{"compound": "Bi2Se2Te", "system": "neutral Se-on-Te antisite (Se_Te) in a sheet, 35-atom supercell", "method": "rSCAN", "electron affinity [eV]": 4.98}
{"compound": "SrTe (strontium monotelluride)", "system": "thin film exposing the (110) face, slab thickness of about 9 Å", "method": "PBE", "electron affinity [eV]": 2.53}
{"compound": "InGaSSe", "space_group": "P3m1", "system": "sheet, 1 layer", "method": "LDA", "electron affinity [eV]": 4.84}
{"compound": "cubic potassium tetrahydridoborate", "space_group": "F-43m, #216", "system": "(110) facet, 7.1 Å thin film", "method": "LDA", "electron affinity [eV]": 1.11}
{"compound": "AlB2P2As", "space_group": "P3m1, #156", "system": "(11-20) facet, 7.0 Å thin film", "method": "PBE", "electron affinity [eV]": 4.62}
{"compound": "In5NP2As2", "space_group": "R3m, #160", "system": "(11-20) facet, 4.2 Å thin film", "method": "PBE", "electron affinity [eV]": 3.82}
{"compound": "Ga2AlAsSb2", "space_group": "P3m1", "system": "(11-20) surface, 6.5 Å film", "method": "HSEsol", "electron affinity [eV]": 4.61}
{"compound": "wurtzite indium monoantimonide", "space_group": "P6_3mc, #186", "system": "(11-20) facet, 4.7 Å thin film", "experimental value": "InSb (zincblende, F-43m): electron affinity = 4.59 eV (298 K)", "method": "PBEsol", "electron affinity [eV]": 3.67}
{"compound": "ordered SnMg0.5Cd0.5O2", "system": "ultrathin sheet", "method": "PBEsol", "remark": "doubtful", "electron affinity [eV]": 3.48}
{"compound": "InGa2Al2Sb5", "space_group": "R3m", "system": "(11-20) surface, 8.9 Å film", "method": "r2SCAN", "electron affinity [eV]": 3.94}
{"compound": "ordered Cs0.5Li0.5Br", "space_group": "P4/nmm, #129", "system": "(100) facet, 15.7 Å thin film", "method": "SCAN", "electron affinity [eV]": 1.35}
{"compound": "HfSSe", "system": "neutral Se-on-S antisite (Se_S) in a sheet, 36-atom supercell", "method": "AM05", "electron affinity [eV]": 5.12}
{"compound": "MgO (magnesium monoxide)", "system": "thin film exposing the (001) face, approximately 8 Å thick, with Zn on the outermost Mg sites", "method": "revTPSS", "electron affinity [eV]": 3.44}
{"compound": "Janus SnSSe", "space_group": "P3m1, #156", "system": "ultrathin sheet, 3 ML", "method": "HSE06@PBE", "remark": "doubtful", "electron affinity [eV]": 5.57}
{"compound": "α-gallium sesquioxide", "system": "(0001) facet, 6.7 Å thin film", "experimental value": "Ga2O3 (C2/m): electron affinity = 4 eV (approximate)", "method": "LDA", "electron affinity [eV]": 4.40}
{"compound": "BeGePAs", "space_group": "R3m, #160", "system": "(11-20) facet, 9.5 Å thin film", "method": "LDA", "electron affinity [eV]": 5.19}
{"compound": "Cd2ZnSeTe2", "space_group": "Imm2, #44", "system": "(010) facet, 10.9 Å thin film", "method": "r2SCAN", "electron affinity [eV]": 3.95}
{"compound": "MgTaNbO6", "space_group": "P-421m", "system": "(100) surface, 4.7 Å film", "method": "HSE06@PBE", "electron affinity [eV]": 4.19}
{"compound": "Y2ScInN4", "space_group": "I-4m2", "system": "(100) surface, 12.0 Å film", "method": "PBE", "electron affinity [eV]": 2.53}
{"compound": "Cd5S4Se", "space_group": "R3m", "system": "(11-20) surface, 8.3 Å film", "method": "r2SCAN", "electron affinity [eV]": 4.13}
{"compound": "YAl2N3", "space_group": "Cmc2_1, #36", "system": "(110) facet, 15.0 Å thin film", "method": "PBEsol", "electron affinity [eV]": 1.63}
{"compound": "ordered In0.2Ga0.8As0.6Sb0.4", "space_group": "Cm, #8", "system": "(010) facet, 8.4 Å thin film", "method": "PBEsol", "electron affinity [eV]": 3.99}
{"compound": "Ge2BiSb3Te8", "space_group": "Pm, #6", "system": "ultrathin sheet, thickness 1 layer", "method": "rev-vdW-DF2", "remark": "doubtful", "electron affinity [eV]": 4.98}
{"compound": "ordered GaTe0.5S0.5", "system": "ultrathin sheet", "method": "HSE06@PBE", "remark": "doubtful", "electron affinity [eV]": 4.38}